When neutral boron at an interstitial site in PtPd$_8$ in I4/mmm, No. 139 (cell size N$_{atoms}$ = 27) is calculated with r2SCAN meta-GGA, the largest host-atom relaxation distance is 0.096 angstrom. We ran DFT (PBEsol) on a neutral In-on-Ga antisite in Sc5In4Ga in P4/mmm (40-atom cell) and found that its electronic density of states near the Fermi level (within about 0.4 eV) is 0.845 states/eV per atom. We ran HSE06 hybrid DFT on the (11-20) surface of Ag2Cu7 in P-31m (4.6 Å film) (remark: doubtful: it includes the strain energy of another functional's geometry) and found that its specific surface energy is 1.2 J m⁻². When K$_3$CdH$_5$ in I4/mcm, No. 140 is calculated with DFT (PBEsol), the Debye temperature from elastic constants is 282.7 K. We ran DFT (PBEsol) on Rh$_2$NiIn$_3$ in P$\bar{3}$m1, No. 164 and found that its calculated bandgap energy is 0.0 eV. When a neutral cobalt antisite on the vanadium site (next to 1 Co and 13 V) in V$_8$Co in I4/mmm, No. 139 (cell size N$_{atoms}$ = 27) is calculated with EV93, the electronic density of states near the Fermi level (within about 0.4 eV) is 1.127 states/eV per atom. We ran HLE17 on SbGaO$_3$ in Cm, No. 8 and found that its hole effective mass (harmonic mean over directions) is 2.219 mₑ. When a cobalt dopant on a manganese site in L21 MnRu$_2$Sb (substituted fraction x = 1/8) is calculated with revTPSS (remark: doubtful: it includes the strain energy of another functional's geometry), the ΔE$_{sub}$ is 0.8 eV. When a lead dopant on a gallium site (3-fold site) in Ba$_5$Ga$_5$Sn in P$\bar{6}$m2, No. 187 (substituted fraction x = 1/20) is calculated with r2SCAN meta-GGA, the lattice parameter a is 6.029 angstrom, the cell parameter along the c axis is 11.01 angstrom, the ⟨d$_{NN}$⟩ (dopant site, 3-fold coordination) is 2.903 angstrom and the volumetric strain based on volume per atom is 1.116 %. When Nb$_2$Te$_3$(010) surface in C2/m, No. 12 (d$_{slab}$ = 7.3 Å) is calculated with HSE06 hybrid DFT, the calculated bandgap energy is 0.0 eV. When IrRh$_3$ in Pmmm, No. 47 is calculated with HSEsol+SOC, the electronic density of states near the Fermi level (within about 0.2 eV) is 0.898 states/eV per atom and the average Fermi velocity is 5.343 10⁵ m/s. When Rb$_2$NiH$_4$(100) surface in I4/mmm, No. 139 (d$_{slab}$ = 11.7 Å) is calculated with DFT (PBEsol), the ionisation energy is 3.3 eV.